Within PBEsol, CaNi2Si2(100) surface [No. 139] (7.9 Å film) is found to have an electron work function of 4.15 eV.

Within PET-MAD-S 1.6 (machine-learned potential), WRuO4 [Cmmm] is found to have a minimum optical phonon frequency ω_min at the Γ point (imaginary modes negative) of 128.1 cm⁻¹.